Relaxed structures from a DFT study of the gas-phase silylation Ni(CH2CHCH2)Cp + Si2Cl6 → Ni(SiCl3)Cp + SiCl3CH2CHCH2

They can include metastable forms and fragments. Learned potentials proposed many of the starting structures.

A free molecule (5 C, 3 Cl, 5 H, 1 Ni and 1 Si atoms, triplet), relaxed in ωB97X-D3(BJ):
15
pbc="F F F"
Ni 0.036 -0.533 0.666
C 1.379 0.79 -0.371
H 2.231 0.436 -0.951
C 1.381 1.108 1.021
H 2.241 1.053 1.69
C 0.061 1.495 1.385
H -0.27 1.788 2.382
C -0.758 1.417 0.218
H -1.827 1.624 0.168
C 0.061 0.996 -0.868
H -0.275 0.807 -1.887
Cl -2.688 -1.834 -1.27
Si -0.828 -2.305 -0.497
Cl -1.083 -4.112 0.467
Cl 0.339 -2.731 -2.152

A free molecule (5 C, 3 Cl, 5 H, 1 Ni and 1 Si atoms, singlet), relaxed in ωB97X-D3(BJ):
15
pbc="F F F"
Ni -0.015 0.179 -0.563
C 0.172 -1.503 0.735
H -0.349 -2.449 0.594
C -0.377 -0.315 1.346
H -1.357 -0.241 1.818
C 0.655 0.693 1.396
H 0.563 1.684 1.839
C 1.754 0.187 0.687
H 2.684 0.716 0.476
C 1.456 -1.172 0.28
H 2.127 -1.82 -0.284
Cl 0.077 0.826 -2.736
Si -1.741 0.829 -1.545
Cl -2.518 2.714 -1.555
Cl -3.131 -0.327 -2.488

The products' complex (8 C, 6 Cl, 10 H, 1 Ni and 2 Si atoms, singlet), relaxed in ωB97X-D3(BJ):
27
pbc="F F F"
Ni -0.056 0.175 -0.666
C -1.986 0.299 -0.185
H -2.563 -0.624 -0.288
H -2.337 1.141 -0.788
C -1.218 0.526 0.961
H -0.967 1.563 1.208
C -1.164 -0.42 2.135
H -1.531 -1.42 1.865
H -1.834 -0.036 2.927
C 1.615 1.47 -0.32
H 1.99 1.755 0.661
C 1.986 0.331 -1.052
H 2.704 -0.431 -0.759
C 1.205 0.325 -2.278
H 1.301 -0.403 -3.082
C 0.423 1.516 -2.315
H -0.269 1.8 -3.106
C 0.62 2.181 -1.086
H 0.119 3.096 -0.769
Cl 0.189 -1.615 4.723
Si 0.474 -0.644 2.958
Cl 1.78 -1.73 1.853
Cl 1.311 1.171 3.374
Si -0.341 -1.9 -1.275
Cl 1.368 -2.992 -1.673
Cl -1.381 -3.158 0.001
Cl -1.439 -1.975 -3.024

An intermediate (8 C, 6 Cl, 10 H, 1 Ni and 2 Si atoms, singlet), relaxed in ωB97X-D3(BJ):
27
pbc="F F F"
Ni 0.092 0.013 -0.481
C -0.866 -0.96 0.942
H -0.247 -1.85 1.111
H -1.863 -1.274 0.609
C -0.953 -0.113 2.163
H -1.674 0.712 2.143
C -0.232 -0.307 3.275
H 0.491 -1.128 3.352
H -0.355 0.334 4.153
C 1.499 1.204 0.523
H 1.27 1.758 1.431
C 1.979 -0.133 0.455
H 2.17 -0.782 1.308
C 2.088 -0.502 -0.917
H 2.422 -1.464 -1.302
C 1.688 0.626 -1.704
H 1.638 0.665 -2.79
C 1.332 1.678 -0.817
H 0.991 2.669 -1.11
Cl -1.798 1.842 -2.761
Si -1.638 1.324 -0.786
Cl -3.501 0.734 -0.184
Cl -1.416 3.096 0.256
Si -0.631 -1.552 -1.84
Cl 0.142 -3.364 -1.231
Cl -2.634 -1.894 -2.017
Cl 0.006 -1.333 -3.78
